[r²SCAN+rVV10+SOC] C3H9ClPb (P21/m, No. 11): calculated band-gap energy = 4.0 eV
[r2SCAN] ZnInPSe (R3m, No. 160): effective mass of electrons = 0.11 mₑ
[optPBE-vdW] C5H5NS3 (P-1, No. 2): hole effective mass (harmonic mean over directions) = 3.851 mₑ
[r2SCAN] LiMgFeO3 (Imm2, No. 44), [001] axis strained uniaxially by -0.75%: calculated band-gap energy = 1.4 eV
[HSE06] PbCd3S4 (Pm), +2.25% biaxial strain in the (001) plane: effective mass of electrons = 0.30 mₑ
[PBEsol] WCo4Pt (F-43m, No. 216): mean density of states in a window of roughly ±0.2 eV centred on EF = 1.477 states/eV per atom, spin polarisation of the electronic states near the Fermi level = -57.06 %, polycrystalline shear modulus in the Voigt-Reuss-Hill approximation = 137.1 GPa, E_VRH = 354.7 GPa, elastic stiffness c11 = 468.0 GPa, elastic stiffness c12 = 196.3 GPa
[PBEsol] CoCuAl2 (P4/mmm, No. 123), constrained to the RuCuAl2 lattice (remark: without LO-TO splitting): highest-frequency Γ mode without LO–TO splitting = 384 cm-1
[MACE-MPA-0 (machine-learned potential)] Li5Ge (R32, No. 155) (remark: doubtful: the cell is unstable against strain in DFT): elastic stiffness c44 = 12.62 GPa, Hill-averaged Poisson ratio = 0.344
[r2SCAN] PdSnBiSb (Pm, No. 6) (remark: doubtful: it includes the strain energy of another functional's geometry): enthalpy of formation = 0.0 eV atom⁻¹
[HSE06] CrMnAl2 (P4/mmm, No. 123) (remark: doubtful): frequency of the lowest Γ-point optical mode (negative values denote imaginary frequencies) = 153.7 cm-1
[PET-OMat-S (machine-learned potential)] Ag7Cu (Fmmm): enthalpy of formation = 0.0 eV atom⁻¹
[r2SCAN] Nb2RuMo (P4/mmm, No. 123): average volume per atom = 16 Å³ per atom
[PBEsol] ZrSn (Cmcm): mean density of states in a window of roughly ±0.2 eV centred on EF = 0.444 states/eV per atom, average electron speed at the Fermi level = 3.409 10⁵ m/s
[PBEsol] WMoIr2Co4 (Amm2, No. 38), (001)-plane biaxial strain: -1%: d_max from Ir to its first coordination shell = 2.700 angstrom, out-of-plane strain ε⊥ for the (001) orientation = 0.778 %
[evGW0@r²SCAN] Pb2YSbO6 (Fm-3m, No. 225): calculated minimum direct band gap = 2.807 eV, median optical excitation energy = 6.285 eV
[PET-OMat-S (machine-learned potential)] WCo3Si4 (R3, No. 146): polycrystalline shear modulus in the Voigt-Reuss-Hill approximation = 82.93 GPa, E_VRH = 217.0 GPa, elastic stiffness c11 = 292.1 GPa, elastic stiffness c12 = 122.0 GPa, elastic stiffness c13 = 141.7 GPa, elastic stiffness c33 = 303.4 GPa